{"formula": "WMoCl6", "sg": "R32", "case": "element: Mo", "xc": "r2SCAN+U (U by linear response)", "band gap by r2SCAN+U, with its own U and no V [eV]": 3.11}